First-principles data

formula  space group  case  method  remark  mean electron mass [electron masses]
Y$_4$N$_2$SSe$_2$  C2/m, monoclinic  -  GGA-PBEsol  -  0.68
ordered MoS$_{1.25}$Se$_{0.5}$Te$_{0.25}$  Pm, monoclinic  free-standing 2D crystal, 3-layer  rVV10  -  0.59
sodium calcium cobalt hydride NaCaCoH$_6$  F$\bar{4}$3m, cubic  -  r2SCAN+rVV10  -  0.71
calcium thallium bromide CaTlBr$_3$  P2$_1$/m, monoclinic  -  r²SCAN  -  0.62
VK$_2$Cl$_3$F  Immm, orthorhombic  -  r²SCAN  not the ground state; doubtful  0.97
scandium aluminum telluride ScAl$_3$Te$_6$  R3, rhombohedral  -  r²SCAN  -  0.39
ordered Cs$_{0.5}$K$_{0.5}$PbBr$_3$  Amm2, orthorhombic  -  EV93  -  0.75
Cs4KRb3Hg4Te4  P222  -  GGA-PBEsol  doubtful  0.34